NpSeO5 (space group P21/m), sheet, 1 layer
functional: HISS
largest spin moment on one atom: 0.823 μB

GdBiO₃ (space group Cm, No. 8)
functional: optB86b-vdW+U
largest spin moment on one atom: 6.841 μB